First-principles data

| compound | space group | method | ΔE$_f$ [eV/atom] | lab value |
|---|---|---|---|---|
| UMoC2 | Pnma | DFT-r2SCAN | -0.38 | - |
| Li3MgZn | Cmcm | DFT-r2SCAN | -0.07 | - |
| monoclinic As2 Cu3 Na1 | C2/m | r²SCAN+rVV10 | -0.20 | - |
| rhombohedral Cu3 Se1 Te3 V1 | R3m | DFT-HSE06 | -0.42 | - |
| tetragonal ordered Mg$_{0.5}$Hg$_{0.5}$Se | P$\bar{4}$m2 | r²SCAN+rVV10 | -0.83 | - |
| hexagonal titanium monosulfide | P6$_3$/mmc | DFT-PBEsol | -1.59 | formation enthalpy = -271.96 kJ/mol, or -1.4093 eV/atom (NiAs type, 298 K) |
| SnTaO3 | C2 | DFT-r2SCAN | -2.36 | - |
| rhombohedral C3 In2 Ti5 | R$\bar{3}$m | DFT-r2SCAN | -0.85 | - |